First-principles data

PBEsol+D3(BJ) predicts that ZnSnN2 (R3m) has a formation energy from the elements of -0.02 eV/atom. r2SCAN gives Al5SiTe4 (I4/m) a density of states within about 0.2 eV of the Fermi energy of 0.264 states/eV per atom. BEEF-vdW gives Ni2AgCu2Al5 (C2/m) (remark: doubtful: it includes the strain energy of another functional's geometry) a formation energy from the elements of -0.30 eV/atom. r2SCAN predicts that In3NAsSb (Cm) (Cm-ordered, unlike-pair fraction 33%) has a density of states within about 0.4 eV of the Fermi energy of 0.160 states/eV per atom. PBEsol gives Cs2Ge2Se5 (P21/c) an average volume per atom of 37.4 Å3/atom. PET-OMat-S (machine-learned potential) gives V2Hf2O7 (C2/m) an average volume per atom of 14.0 Å3/atom. PBEsol predicts that Ta6W5Al (Immm) has a min. optical phonon freq. at Γ (imag. as negative) of 104.3 cm⁻¹. LAK predicts that Ti6Al2O (P-3m1) (at 9 GPa) has a reflectance at 589 nm of 52.97 %, a refractive index at 589 nm of 3.158, a 589 nm extinction coefficient of 3.093, a refractive index at 193 nm of 1.405 and a 193 nm extinction coefficient of 1.854. PBEsol predicts that Ir6LiAl5 (Cmmm) (uniaxially strained by +1.5% along [001]) has an average volume per atom of 13.2 Å3/atom. HSE06 predicts that AlN (F-43m) (at 6 GPa) (remark: doubtful) has a hole eff. mass (directional harmonic avg.) of 0.665 m_e. AM05 predicts that MnCo2Ga3 (P4/mmm) (keeping the MnCo2Al3 lattice) has a density of states within about 0.2 eV of the Fermi energy of 0.571 states/eV per atom, a spin polarization near the Fermi level of -6.08 % and a maximum site-projected spin moment of 2.119 μB. LDA gives RbKC2O2 (Cmcm) a CBM effective mass of 0.64 m_e. LAK predicts that FeS (P63/mmc) has a density of states within about 0.2 eV of the Fermi energy of 0.617 states/eV per atom. DSH+SOC predicts that C12H14N2O2Se4 (P21/c) has a calculated Eg of 2.88 eV. PBEsol+DMFT gives CoCu7 (Fm-3m) (remark: not the ground state) a largest persistent d-electron local moment in the paramagnet of 1.121 μB, a largest instantaneous d-shell magnetic moment of 1.637 μB and a m*/m_band of 2.809. r2SCAN gives Co2CuPtRu2Si6 (Pm) a crystallographic density Dx of 7.416 g/cm^3, a mean distance to the closest neighbouring atom of 2.294 angstrom, a lattice parameter a of 6.342 angstrom, a unit cell dimension b of 3.768 angstrom, a length of lattice vector c of 7.316 angstrom and a ∠(a, c) of the conventional cell of 106.9 degrees. optB88-vdW predicts that Pd5PtSn8 (P2/m) (+3.6% shear strain between [001] and [010]) has a density of states within about 0.4 eV of the Fermi energy of 0.369 states/eV per atom. HSE06 gives Sr2TaNO3 (Immm) ((001) plane strained biaxially by +3%) an average volume per atom of 15.3 Å3/atom. r2SCAN-L gives cubic antiperovskite Ca3GeO (Pm-3m) an onset energy of strong light absorption (abs. coeff. 10/μm) of 1.029 eV, a reflectance at 589 nm of 35.86 %, a refractive index at 589 nm of 3.348, a 589 nm extinction coefficient of 1.406, a refractive index at 193 nm of 1.200 and a 193 nm extinction coefficient of 1.597. SevenNet-l3i5 (machine-learned potential) gives K2NiF4-type La2NiO4 (uniaxially strained by +4.5% along [001]) (remark: not the ground state) a strain energy of 14.75 meV/atom and a stress along the uniaxial loading direction (positive for tension) of 7.473 GPa. HSE06 gives Fe4Ir2GaSn (P-4m2) a formation energy from the elements of -0.27 eV/atom. r2SCAN gives Ag2YAsO4 (P2/m) (remark: doubtful: the gap is so narrow that the bands may be crossed or inverted) a calculated Eg^dir of 0.797 eV. PBEsol gives BaLaNO (R3m) ((0001) plane strained biaxially by -1.6%) a CBM effective mass of 0.71 m_e. r2SCAN predicts that ordered PbI1.5Br0.5 (P-3m1) has an average volume per atom of 36.7 Å3/atom. PET-OMat-S (machine-learned potential) gives Ba2Mg3Sb2O2 (I4/mmm) (remark: without LO-TO splitting) a highest phonon wavenumber at q = 0 (without LO–TO splitting) of 343 cm⁻¹. SCAN+rVV10 predicts that MgCu2SiSSe3 (Cm) (-1.6% biaxial strain in the (001) plane) has a hole eff. mass (directional harmonic avg.) of 0.518 m_e. PET-OMAD-S (machine-learned potential) predicts that Cs3TaSe4 (I-42m) has a formation energy from the elements of -1.03 eV/atom. PBEsol gives Sc2HfNiCu2Al3 (Amm2) ((001) plane strained biaxially by +1.2%) a density of states within about 0.2 eV of the Fermi energy of 0.595 states/eV per atom, a strain energy of 2.629 meV/atom and a mean in-plane normal stress in the tension-positive convention of 2.181 GPa. r2SCAN+D3(BJ) gives C6H6Se4 (P21) (remark: doubtful) a hole eff. mass (directional harmonic avg.) of 1.821 m_e. HSE06 gives Zn3Al2S5Se (R3) a calculated Eg^dir of 3.445 eV. HSE06 predicts that Nb7Ru (Im-3m) (uniaxially strained by +4.5% along [001]) has an average volume per atom of 17.4 Å3/atom. WC gives TaRhAl5 (P4/mmm) (keeping the ZrRhAl5 lattice) a calculated Eg of 0.00 eV.